Computed values

According to r²SCAN, Cd4ZnHgS6 in Cm has a hole conductivity effective mass (directional harmonic mean) of 0.365 m0, a median of the energy distribution of optical transitions of 5.992 eV and an energy of mixing ΔE<sub>mix</sub> (reference states: Cd<sub>2</sub>HgS<sub>3</sub> and Cd<sub>2</sub>ZnS<sub>3</sub>, both in space group Imm2) of 2.219 meV atom⁻¹.

According to PBEsol, a (001)-oriented Sn<sub>2</sub>In<sub>2</sub>Mg<sub>5</sub> surface in C2/m, No. 12 (t<sub>film</sub> = 18.5 Å) has a surface energy per unit area of 0.64 J m⁻².

At the PBEsol level, Zr<sub>3</sub>C in R-3m, No. 166 shows a formation enthalpy of -0.46 eV per atom.

According to BLYP+U, a (110)-oriented thortveitite-type Mn<sub>2</sub>As<sub>2</sub>O<sub>7</sub> surface (t<sub>film</sub> = 10.4 Å) (remark: not the ground state) has a largest on-site spin moment of 4.646 μB.

At the EV93 level, the (11-20) surface of TiVMo2N4 in P3m1 (4.2 Å film) shows a work function Φ of 3.22 eV.

At the r²SCAN level, sodium at the calcium position (20-fold site) in Au<sub>7</sub>Pd<sub>2</sub>Ca<sub>3</sub> in C2/m, No. 12 (1-in-9 replacement) shows a density of states N(E) averaged over approximately E<sub>F</sub> ± 0.4 eV of 0.349 states/eV per atom.

According to PBEsol+DMFT, Mn<sub>5</sub>La<sub>2</sub>B<sub>4</sub> in Fmmm, No. 69 has a largest paramagnetic-state d-shell local moment at long times of 2.535 μB and a maximum instantaneous local moment of a d shell of 2.950 μB.

At the r²SCAN level, neutral antisite rhodium on the germanium sublattice (site 1 of 2) in Rh<sub>2</sub>CaBaGe<sub>2</sub> in P4mm, No. 99 (vs. pure elements, 24 atoms/cell) shows an E<sub>f</sub> of 1.90 eV.

At the HSE06 level, a neutral vacancy on the silicon sublattice (site 2 of 3) in AgPt<sub>3</sub>La<sub>2</sub>Si<sub>4</sub> in P-4m2, No. 115 (vs. pure elements, 40 atoms/cell) (remark: doubtful: it includes the strain energy of another functional's geometry) shows an E<sub>f</sub> of 2.09 eV.

According to r²SCAN, SnPb<sub>4</sub>STe<sub>4</sub> in C2/m, No. 12 has a lattice parameter a of 7.826 angstrom, a lattice parameter b of 4.519 angstrom and a c of 18.61 angstrom.

At the r²SCAN level, Cu<sub>6</sub>Ni<sub>2</sub>Ru<sub>3</sub>Co<sub>3</sub> in Amm2, No. 38 (remark: doubtful: it relaxed to a cell whose proportions differ from the given one's by over 8%) shows a density of states N(E) averaged over approximately E<sub>F</sub> ± 0.4 eV of 0.752 states/eV per atom, a spin polarisation of the electronic states near the Fermi level of -29.24 %, a largest on-site spin moment of 2.079 μB and an energy of mixing ΔE<sub>mix</sub> (reference states: Co<sub>3</sub>NiCu<sub>3</sub> and Ru<sub>3</sub>NiCu<sub>3</sub>, both in space group I4mm) of 33.21 meV atom⁻¹.

At the LDA level, a 2D slab of Mo<sub>4</sub>S<sub>5</sub>Se<sub>2</sub>Te in Pm, No. 6 (3-layer) shows a calculated lowest direct bandgap of 0.698 eV.

According to r2SCAN+rVV10, tin at the titanium position in VTiO<sub>3</sub> in R-3, No. 148 (1-in-8 replacement) has a total spin moment m<sub>s</sub> of the cell of 0.000 μB and a largest on-site spin moment of 2.060 μB.

According to HSE06, a (100)-oriented Sn<sub>2</sub>Pb<sub>3</sub>S<sub>4</sub>Se surface in I4mm, No. 107 (t<sub>film</sub> = 6.2 Å) has a mean nearest-neighbor separation of 2.616 angstrom, a slab thickness between the outermost nuclei of 4.071 angstrom and a minimum interatomic distance of 2.391 angstrom.

According to r²SCAN, titanium at the platinum position in Cu<sub>3</sub>Pt in Pm-3m, No. 221 (1-in-8 replacement) has a density of states N(E) averaged over approximately E<sub>F</sub> ± 0.4 eV of 0.435 states/eV per atom.

According to HSE06, the (11-20) surface of BaZn2Al in R-3m (8.8 Å film) (remark: doubtful: it includes the strain energy of another functional's geometry) has a surface energy per unit area of 0.63 J m⁻².